Calculated properties

Formula & Space group & Case & Functional & Remark & Result \\
\hline
Ca2IrRh3 & R-3m & Pt substituting for Ir, 1 in 4 & DFT-LDA & - & electronic DOS in a window of about ±0.4 eV centered on the Fermi energy 1.090 states/eV per atom \\
cubic RuBa$_{2}$LiO$_{6}$ & #225 & substitutional Cu on the Li site (Cu$_\text{Li}$), 1/4 substitution & r2SCAN meta-GGA & - & electronic DOS in a window of about ±0.4 eV centered on the Fermi energy 0.380 states/eV per atom; degree of spin polarisation around E$_{F}$ 66.02 %; total spin moment per cell 6.642 μB; largest local magnetic moment (spin contribution) 0.831 μB \\
tetragonal GaMnGe & #129 & substitutional Ta on the Ge site (Ta$_\text{Ge}$), 1/8 substitution & GGA-PBEsol & - & electronic DOS in a window of about ±0.4 eV centered on the Fermi energy 0.528 states/eV per atom; degree of spin polarisation around E$_{F}$ -35.87 %; total spin moment per cell 11.49 μB; largest local magnetic moment (spin contribution) 2.013 μB \\
Au6CuIn3 & R-3 & Ga substituting for Au (next to 5 Au, 1 Cu and 5 In), 1 in 24 & GGA-PBEsol & doubtful & substitutional energy 0.08 eV \\
tetragonal PdCo$_{2}$Fe$_{3}$ & #123 & (110) facet, t$_{film}$ = 7.7 Å & PBEsol+DMFT & - & maximum PM-phase persistent d-shell moment 2.830 μB; largest instantaneous d-shell magnetic moment 2.949 μB \\
tetragonal Na$_{5}$HCl$_{4}$ & #139 & (100) facet, t$_{film}$ = 7.8 Å & r2SCAN meta-GGA & - & VBM depth below vacuum 5.40 eV \\
BiAgBaS3(100) slab & P2_1/m & thickness t = 8.2 Å & optB88-vdW & - & calculated bandgap 0.17 eV \\
Cd3ZnS2Se2 & Amm2 & (010) surface, 10.5 Å film & TASK & - & calculated bandgap 2.30 eV \\
trigonal ordered Cs$_{0.5}$Rb$_{0.5}$CdSb & No. 164 & - & GGA-PBEsol & - & calculated E$_{LUMO}$ − E$_{HOMO}$ 0.080 eV \\
tetragonal Ni$_{2}$Ti$_{3}$ & #123 & - & GGA-PBEsol & without LO-TO splitting & maximum zone-center phonon frequency (no LO-TO splitting) 292 cm⁻¹ \\
tetragonal ScNaRb$_{2}$Br$_{6}$ & #87 & substitutional I on the Br site (I$_\text{Br}$) (2-fold site), 1/30 substitution & r2SCAN meta-GGA & - & calculated largest eigenvalue gap in the neighborhood of the Fermi level 3.465 eV; calculated E$_{LUMO}$ − E$_{HOMO}$ 3.465 eV \\
GaRuSr & - & (101) slab, thickness: approx. 8 Å, indexing: ordered cell & HISS & doubtful: this k-mesh is coarse for a metal & work function 3.50 eV \\
TiCu6Al6 & C2/m & neutral Cu vacancy (site 1 of 2), 26-atom cell, from the pure elements & MS1 & doubtful: it includes the strain energy of another functional's geometry & formation energy 1.38 eV \\
tetragonal RhZrMg$_{2}$ & #99 & (110) facet, t$_{film}$ = 6.9 Å & GGA-PBEsol & - & work function 3.86 eV \\
monoclinic Ga$_{2}$In$_{5}$P$_{5}$As$_{2}$ & #8 & substitutional Zn on the Ga site (Zn$_\text{Ga}$) (next to 4 P), 1/6 substitution & HSE06 hybrid DFT & - & calculated largest eigenvalue gap in the neighborhood of the Fermi level 1.094 eV; calculated E$_{LUMO}$ − E$_{HOMO}$ 0.000 eV \\
rhombohedral AsP$_{3}$ & #160 & - & DFT-LDA & - & calculated bandgap 0.00 eV \\
orthorhombic SnCd$_{2}$O$_{4}$ & - & substitutional Ge on the Sn site (Ge$_\text{Sn}$), 1/4 substitution & r2SCAN meta-GGA & - & a 5.565 Å; unit cell dimension b 9.866 Å; cell parameter along the c axis 3.158 Å; average nearest-neighbor distance at the 6-coordinate dopant site 1.949 Å; relative change in volume per atom -2.356 % \\
rhombohedral TiCr$_{2}$NiO$_{6}$ & #146 & neutral O-site vacancy (V$_\text{O}$) (site 1 of 2), 40-atom supercell & GGA-PBEsol & - & total spin moment per cell 16 μB; largest local magnetic moment (spin contribution) 2.483 μB \\
SrGaAlSe4 & P4/nbm & (100) surface, 7.7 Å film & DFT-LDA & - & E$_{vac}$ − E$_{CBM}$ 3.97 eV \\
trigonal Zr$_{8}$NO$_{2}$ & #164 & (10$\bar{1}$0) facet, t$_{film}$ = 11.7 Å & r2SCAN+D3(BJ) & - & work function 3.13 eV \\
monoclinic BiSb$_{5}$SeTe$_{8}$ & #8 & - & r2SCAN+rVV10 & doubtful & electron band mass 0.16 mₑ \\
rhombohedral ordered CdS$_{0.2}$Se$_{0.2}$Te$_{0.6}$ & No. 160 & - & GGA-PBEsol & without LO-TO splitting & maximum zone-center phonon frequency (no LO-TO splitting) 269 cm⁻¹ \\
rhombohedral GaZnAg$_{2}$Ca$_{4}$ & #166 & - & MACE-MPA-0 (machine-learned potential) & - & heat of formation -0.33 eV atom⁻¹ \\
tetragonal Ta$_{2}$ZrHfGe$_{2}$ & #107 & substitutional Nb on the Ta site (Nb$_\text{Ta}$), 1/10 substitution & r2SCAN+SOC & doubtful: it includes the strain energy of another functional's geometry & substitutional energy -0.18 eV \\